DFT results

| formula | space group | measured | functional | result |
|---|---|---|---|---|
| thiourea (CH4N2S) | Pnma | - | HSE06 hybrid DFT | computed direct band gap 4.46 eV |
| arsenopyrite-type RuSbTe | - | band gap = 0.5 eV, density = 8.87 g/cm³ (arsenopyrite type, 298 K, X-ray density) | r2SCANh | computed direct band gap 1.35 eV; density ρ 8.82 g/cm3; energy relative to competing phases 23 meV atom⁻¹ |
| Pb$_2$Sb$_2$O$_7$ | Ima2 | - | HSE06 hybrid DFT | computed direct band gap 3.46 eV; computed band gap including spin-orbit coupling 3.15 eV; density ρ 8.25 g/cm3; energy relative to competing phases 15 meV atom⁻¹ |
| Ba$_3$Ir$_2$O$_9$ | R$\bar{3}$c | - | r2SCAN meta-GGA | computed direct band gap 1.14 eV |
| Ba$_4$In$_6$O$_{13}$ | Iba2 | - | HSE06 hybrid DFT | computed direct band gap 1.65 eV |
| NH4GaF4 | I4/mcm | - | HSE06 hybrid DFT | computed direct band gap 7.80 eV |
| B2 BaS | - | BaS (NaCl structure, Fm-3m): band gap = 3.81 eV (2 K, indirect, X-Gamma); BaS (phase not stated): smallest direct gap = 3.94 eV (2 K, at X) | HSE06 hybrid DFT | computed direct band gap 2.51 eV; computed band gap including spin-orbit coupling 2.43 eV |
| Ca$_3$Al$_3$TaSi$_2$O$_{14}$ | P321 | - | HSE06 hybrid DFT | computed direct band gap 6.52 eV |
| CuZn2GaTe4 | I-42m | - | HSE06 hybrid DFT | computed direct band gap 1.70 eV; computed band gap including spin-orbit coupling 1.43 eV |
| ilmenite-type TlSbO3 | R-3 | - | HSE06 hybrid DFT | computed direct band gap 3.51 eV |
| Li$_2$MgSiSe$_4$ | Pmn2$_1$ | - | HSE06 hybrid DFT | computed direct band gap 3.53 eV |
| Y$_4$Ti$_3$SnO$_{14}$ | R$\bar{3}$m | - | HSE06 hybrid DFT | computed direct band gap 4.79 eV |
| Li$_3$PaS$_4$ | P2/c | - | HSE06 hybrid DFT | computed direct band gap 2.83 eV |
| cubic double perovskite Pb$_2$MgWO$_6$ | - | Pb2MgWO6 (C2221): density = 9190 kg/m³ | HSE06 hybrid DFT | computed direct band gap 3.84 eV; density ρ 9.44 g/cm3; energy relative to competing phases 44 meV atom⁻¹ |
| Sr$_3$Pd$_2$O$_5$ | Immm | - | HSE06 hybrid DFT | computed direct band gap 1.56 eV |
| spinel Mg$_2$GeO$_4$ | - | Mg2GeO4 (spinel, Fd-3m): optical gap = 5.1 eV (film, spectroscopic ellipsometry) | HSE06 hybrid DFT | computed direct band gap 5.19 eV |
| Ca$_3$SnTe$_4$ | P4/mmm | - | HSE06 hybrid DFT | computed direct band gap 0.98 eV |
| SrGa2O4 | Pnma | - | HSE06 hybrid DFT | computed direct band gap 4.68 eV |
| SrMgSi | Pnma | - | HSE06 hybrid DFT | computed direct band gap 0.40 eV; computed band gap including spin-orbit coupling 0.35 eV |
| Ga4SnSb2Te | I-4 | - | HSE06 hybrid DFT | computed direct band gap 0.61 eV; computed band gap including spin-orbit coupling 0.38 eV |
| ZrOTe | P4/nmm | - | HSE06 hybrid DFT | computed direct band gap 1.57 eV; computed band gap including spin-orbit coupling 1.08 eV |
| BaGe$_4$O$_9$ | C2 | BaGe4O9 (hexagonal): density = 5.09 g/cm³ | HSE06 hybrid DFT | computed direct band gap 4.89 eV; computed band gap including spin-orbit coupling 4.89 eV; density ρ 5.19 g/cm3; energy relative to competing phases 26 meV atom⁻¹ |
| olivine-type Cd$_2$GeO$_4$ | Pnma | band gap = 3.15 eV (indirect) | HSE06 hybrid DFT | computed direct band gap 2.80 eV; computed band gap including spin-orbit coupling 2.79 eV |
| Mg$_2$TeO$_5$ | Cmcm | - | HSE06 hybrid DFT | computed direct band gap 4.20 eV |